Calculated properties

[r2SCAN meta-GGA] HfN (Fm-3m, No. 225), diffusion of interstitial Cr (remark: not checked against measurements): 3D migration barrier = 0.75 eV, solution energy at the highest saddle point, relative to bulk Cr = 9.25 eV
[GGA-PBEsol] (0001) surface of β-Si3N4 bearing 6.0 NH2 and 6.0 NH per square nanometer, band of the antisymmetric N-H stretch of NH2 bonded to Hf (one mode per cell) at the reacting site before the step N-HfCl2(NH2)* + NH3 → N-HfCl(NH2)2* + HCl (earlier: HfCl4 binds at N-H and loses Cl as HCl, then NH3 replaces the grafted group's Cl with NH2, releasing HCl), 1.5 nm² cell (remark: not checked against measurements): absolute IR intensity A per cell (E-field perpendicular to the surface) = 0.2 km/mol
[rev-vdW-DF2] (101)-oriented alpha-cristobalite SiO2 with 4.9 Q3 Si-OH surface sites per nm², band of the antisymmetric Si-O stretch of O bonded to Ru and two Si (one mode per cell) at the reacting site after the step O-Ru(C5H5)* + H2O → O-Ru(OH)* + CpH (earlier: RuCp2 binds at O-H and loses Cp as CpH), 1.6 nm² cell (remark: such values missed their lab check in r2SCAN+rVV10; the product may have lower forms): band position (harmonic approximation) = 982 cm^-1
[r2SCAN+rVV10] layered hexagonal polymorph of Al0.75Sc0.25N (kept unbuckled) containing 8.33% beryllium in its cation sublattice and 8.33% oxygen in its anion sublattice, stress-free, one quasi-random Al32Sc12Be4N44O4 cell: effective coordination number (ECN) of Al = 4.4, average length of bonds to Al = 1.945 Å, effective coordination number (ECN) of Be = 3.0, average length of bonds to Be = 1.752 Å, effective coordination number (ECN) of Sc = 4.8, average length of bonds to Sc = 2.102 Å
[DD-r2SCAN + one-dimensional multiphonon theory with HSE06 coupling] θ-Al2O3 (C2/m, No. 12), v_O center, on the O site with 3 Al neighbours at a mean 1.79 Å, net spin 0 μB at charge 0 and 1 μB at charge -1 (remark: such values missed their lab check badly, and real capture can be far faster): direct NMP electron capture cross section, 300 K, charge state 0 = 1.1e-14 cm²
[LAK on r2SCAN geometries] amorphous gallium zinc oxide with an atomic Ga:Zn ratio of 5:1, Ga atom (bonded to 5 O; 3.42 Å from the defect) at interstitial H (charge -1; as a hydroxyl; nearest metals Ga at 2.3 Å, Zn at 2.4 Å, Ga at 2.6 Å, Ga at 3.1 Å and Zn at 3.2 Å) (remark: such values missed their lab check; a learned potential made the glass; metals trap two of the electrons): ⁷¹Ga quadrupolar coupling constant C_Q = -26.7 MHz
[PBEsol ΔSCF on r2SCAN+rVV10 geometries] OH-terminated amorphous InGaZnO4 (6.9 OH nm⁻²), surface O atom (bonded to Ga and In, and to Ga of the adsorbate; 0.4 Å below the adsorbate-free surface's top heavy atom; one of 2 alike) beside the adsorbed product of the step O-H* + O-GaMe2* → (O)2GaMe* + CH4 (earlier: GaMe3 binds at O-H and loses Me as CH4), coverage 0.86 per nm² (remark: its lab check passed, but had no case like this; one small patch, and a learned potential made the glass; the surface is metastable, as it has a lower form; the product may have lower forms): O 1s binding energy (referenced to the vacuum level of the adsorbate-free surface, calibrated to one measured line) = 535.39 eV, O 1s CLS relative to the substrate component = 0.74 eV
[binary-encounter-Bethe (BEB) theory on G0W0 levels//ωB97X-D3(BJ)] gaseous NbO(OH)(OiPr)2, name: hydroxodiisopropoxooxoniobium (remark: not checked against measurements): total ionisation cross section σ_ion for 100 eV electrons = 28.6 Å², total ionisation cross section σ_ion for 200 eV electrons = 23.4 Å², total ionisation cross section σ_ion for 500 eV electrons = 14.0 Å², total ionisation cross section σ_ion for 1000 eV electrons = 8.59 Å²
[r2SCAN with HSE06 band edges] antiferroelectric PbZrO3, As_O center, on the 4e site with 2 Zr + 2 Pb neighbours at a mean 2.33 Å (remark: an unsure finite-size correction; the host's gap is unsure; this method missed its lab check): charge-state transition level (7+/5+) referenced to the VBM = 1.23 eV, charge-state transition level (7+/5+) under the CBM = 2.63 eV
[ωB97X-D3(BJ)] transition state of the gas-phase abstraction Co(tmeda)Cl2 + NH2 → Co(CH3N(CH3)CH2CHN(CH3)CH3)Cl2 + NH3, triplet path; tmeda: tetramethylethylenediamine (remark: spin-contaminated): imaginary frequency magnitude = 429 cm^-1, r(Co–N) for the extra bond linking the two reactants = 2.02 Å, bond order (Mayer) of the additional Co···N bonding interaction between the reactants = 0.44, Hirshfeld fragment charge (first reactant) = -0.09 e, net spin population on the first reactant fragment = 2.53
[r2SCAN meta-GGA] amorphous multicomponent oxide with In, Ga and Zn cations in a mole ratio of 4:1:1, Zn atom (neighbours O at 1.82, 1.90 and 1.92 Å; nearest metal In at 3.01 Å; 2.4 Å from the defect) at an O vacancy (charge +2; the missing O was bonded to 2 In and 1 Zn; nearest metals In at 2.3 Å, Zn at 2.4 Å, In at 2.6 Å, Zn at 2.9 Å and In at 3.1 Å) (remark: such values missed their lab check; a learned potential made the glass): electric quadrupole interaction constant C_Q(⁶⁷Zn) = 52.3 MHz, quadrupolar asymmetry = 0.44
[optB88-vdW//rev-vdW-DF2] the reaction HI* → H* + I* on Ru(0001) precovered with 11.8 O per nm², 1.02 nm² cell (remark: the same calculation in rev-vdW-DF2 missed its lab check on clean surfaces' barriers; the saddle is mainly another motion than the bond's breaking): activation energy from the adsorbed reactant = 0.24 eV, transition-state energy relative to the separately adsorbed products = 0.90 eV
[transition-state theory on r2SCAN+rVV10 with PBEsol's prefactor] a single Cu adatom at an A step (with a square microfacet) of Pd(111) (remark: this method missed its lab check on barriers; the slab's magnetism may be an artefact): per-path rate constant for hopping along the foot of the step at 25 °C = 69000 s⁻¹, per-path rate constant for hopping along the foot of the step at 100 °C = 2.6e+06 s⁻¹, per-path rate constant for hopping along the foot of the step at 250 °C = 1.6e+08 s⁻¹, per-path rate constant for hopping along the foot of the step at 400 °C = 1.6e+09 s⁻¹
[r2SCAN meta-GGA] zinc-blende GaAs (F-43m), Ag on Ga's site, net spin 1 μB at charge -1 and 0 μB at charge -2 (remark: such barriers missed their lab check, and real ones can be far lower): classical barrier to electron trapping by the defect in charge state -1, from configuration-coordinate curves = 0.38 eV, Marcus barrier for electron capture in charge state -1 = 0.49 eV, activation barrier for capture of a hole at charge -2, Marcus model = 0.49 eV
[RPBE//rev-vdW-DF2] reaction Mo(PhEt)2* → Mo(PhEt)* + PhEt* on Mo(110) precovered with 0.6 PhEt per nm², 1.75 nm² cell, PhEt: ethylbenzene (remark: the path may rise further; any barrier to entering the layer is left out; only an estimate, as no saddle converged): ETS − E(gas-phase reactant) = 1.70 eV
[HSE06+D3(BJ)] an O vacancy near the interface of amorphous SiO2 on monolayer MoS2, 4.0 Å into the amorphous SiO2 from interface 2, at a site bonded to 2 Si (remark: one site in one model; this method missed its lab check): A_iso(29Si) of the atom with the highest spin population, q = +1 = -1206.4 MHz
[r2SCAN meta-GGA] Ni substituting for Al at the (211) twin boundary in θ-CuAl2, one solute atom per 0.74 nm² (remark: not checked against measurements): segregation energy at the most stable site, relative to a substitutional site in bulk CuAl2 (negative = favorable segregation) = -0.76 eV
[r2SCAN on r2SCAN+rVV10 geometries] amorphous H12Si108 (a-Si:H, 10 at.% H), reaction Si-H + NH3 → Si-NH2 + H2 of one molecule with one Si-H bond, mean over 3 typical bonds (remark: barely checked against measurements; a learned potential made the glass; some cells of the glass have a lower form; probably about 0.2 eV too low, to judge by coupled cluster on molecules): energy of the transition state with respect to the separated reactants (free molecule and glass) = 1.50 eV
[DD-RSH-CAM] zinc-blende CdS (F-43m, No. 216), Pd_i center (remark: a lower state may be missing; less sure for a partly filled d or f shell; this method missed its lab check): charge-state transition level (1+/0) referenced to the VBM = 1.42 eV, charge-state transition level (1+/0) under the CBM = 1.26 eV
[LAK on r2SCAN geometries] SiGe (F-43m) with Cd replacing 1.56% of the Si atoms (3.7×10²⁰ cm⁻³), ordered alloy, periodic array of neutral dopants, at the undoped r2SCAN lattice, no spin-orbit coupling (remark: not checked against measurements; its carriers are neither clearly free nor bound): EC(doped) − EC(undoped) with the host cores aligned = 0.033 eV, fraction of spectral weight preserved at the conduction band edge = 98 %, Cd character at the bottom of the conduction band = 0.4 %, minority-spin CBM minus majority-spin CBM = 0.007 eV
[r2SCAN meta-GGA] amorphous In-Ga-Zn oxide (In:Ga:Zn = 1:3:6), O atom (bonded to 1 Ga and 3 Zn; 2.78 Å from the defect) at interstitial H (charge -1; as H on metal; nearest metals Zn at 1.7 Å, Ga at 1.9 Å, Zn at 2.1 Å, Ga at 2.4 Å and Zn at 2.9 Å) (remark: not checked against measurements; a learned potential made the glass; usually not the lowest form at this charge; without the cell's charged background, about 0.2 eV higher per unit of positive charge; with the core hole its sign may differ): initial-state O 1s core-level shift (CLS) from the mean O binding energy in the defect-free film = 0.56 eV, initial-state contribution to the O 1s binding energy shift, referenced to the same atom with no defect present = 0.16 eV
[r2SCAN+rVV10] F-adsorbed Rh(100) (θ = 27.9 F/nm², initially adsorbate-free surface), 1.15 nm² cell (remark: a rebuilt layer, which a real surface needn't reach; its electronic state is in doubt; r2SCAN+rVV10's magnetism here may be an artefact): initial-state mean Bader charge of the surface rhodium atoms that go on to bond 1 added F = 0.04 e, average Bader charge on surface Rh atoms with 1 added F, after surface modification = 0.27 e, average backbond length to Rh before the modification for surface Rh bound to 1 of the added F (intact backbonds only) = 2.671 Å, mean interatomic distance along intact Rh–Rh back bonds in the modified surface, for surface Rh binding 1 added F = 2.673 Å
[r2SCAN on HSE06 geometries] h-BN (P63/mmc, No. 194), Mg_B–H_i center, at the measured lattice, charge -1, spin 1/2, about Cs symmetry (remark: this charge is never the stable one): summed spin population Σρ(B) = 0.62 electrons, summed spin population Σρ(H) = 0.00 electrons, summed spin population Σρ(Mg) = 0.17 electrons, summed spin population Σρ(N) = 0.20 electrons
[HSE06 ΔSCF on r2SCAN+rVV10 geometries] hydroxylated monoclinic HfO2(001), with 7.6 bridging OH per nm², B atom (in B2H6; bonded to 3 H, and to O of the surface) of reacted B2H6 (rearranged), coverage 0.95 per nm² (remark: not checked against measurements; other products may be lower): ΔBE(B 1s) vs. B bonded to 4 H and B in B2H6(g) = -1.81 eV